| Compound | Symmetry | Case | experiment | Functional | Remark | Result |
|---|---|---|---|---|---|---|
| NaSrGe2O6 | Fm-3m | (221) surface | - | r²SCAN+rVV10 | - | E_surf 1.3 J/m^2 |
| LaBN2 | P21 | - | - | DFT (r2SCAN) | - | bulk modulus 123 GPa |
| LuBiO3 | R-3 | carriers: electrons | - | a model fitted to full electron-phonon transport (PBEsol, on bands fitted to HSE06's, with spin-orbit coupling) | - | maximum n-type power factor (direction-averaged, from a model fitted to full matrix elements) 2.9 μW/(cm K²) |
| wurtzite GaN | P63mc | - | band gap = 3.45 eV (wurtzite, 298 K) | DFT (r2SCAN) | - | calculated band gap 2.3 eV |
| Sm2GeO5 | Pnma | - | - | hybrid DFT (HSE06) | - | HSE06 lattice thermal conductivity in the a direction at room temperature from the phonon BTE 4.66 W/mK; κ_L along b at room temperature (BTE, HSE06) 7.24 W/mK; lattice thermal conductivity along the c axis at room temperature (BTE, HSE06) 3.78 W/mK; κ-weighted median phonon MFP (HSE06, BTE, 300 K) 60.6 nm; HSE06-BTE average κ_lat at room temperature with no isotope scattering 5.28 W/mK; Γ_4ph/Γ_total of heat-carrying modes (300 K, BTE, HSE06) 4.1 % |
| NiO2 | C2/m | - | - | r²SCAN+U+rVV10 | - | smallest principal effective mass of holes 4.46 m0; hole effective mass in the heaviest direction 17.88 m0; splitting between the spin-up and spin-down valence band maxima 0.00 eV; splitting between the top two valence bands at the VBM 0.84 eV |
| Bi3SiS6 | Cmc21 | - | - | r²SCAN+rVV10 | - | hyperbolic bandwidth 0.00 eV; chroma 10; lightness index L* 64; redness (a*) -3; b* -10; lowest plasma energy E_p over electric-field directions 1.49 eV |
| ScZr2TaO8 | P-1 | - | - | DFT (r2SCAN) | - | bulk modulus 227 GPa |
| Al2GeO5 | I41/amd | - | - | hybrid DFT (HSE06) | - | average volume per atom 11 Å³/atom |
| (1-22)-oriented PbBi6O12 surface | P-1 | - | - | DFT (r2SCAN) | perhaps lowered by a distortion | E_surf 0.4 J/m^2 |
| CdIn4Al2As4Se4 | I-4m2 | - | - | r²SCAN+rVV10 | - | average volume per atom 27 Å³/atom |
| Sn4GeSe5 | Pnma | - | - | r²SCAN+rVV10 | - | calculated band gap 0.9 eV |